Simulation summary

NbCo2B (P21/c) by PBEsol => ρ_calc 8.80 g/cm^3, ΔE vs. competing phases -19 meV/atom, total DOS at the Fermi energy 0.81 per eV per atom
SnSb2Te4 (R-3m) by vdW-DF-cx => ρ_calc 6.52 g/cm^3, ΔE vs. competing phases 2 meV/atom; vs experimental value: density = 6.493 g/cm³ (trigonal, calculated from lattice parameters)
kotulskite (PdTe) by PBEsol => ρ_calc 9.24 g/cm^3, ΔE vs. competing phases 2 meV/atom, total DOS at the Fermi energy 0.52 per eV per atom; vs experimental value: density = 9.18 g/cm³ (kotulskite, nickeline type)
MgSrF4 (Cmc21) by r2SCAN => ρ_calc 3.92 g/cm^3, ΔE vs. competing phases 18 meV/atom, atomisation energy per atom 5.19 eV per atom; vs experimental value: MgSrF4 (Cmcm): density = 3.9 g/cm³ (X-ray density, X-ray powder diffraction)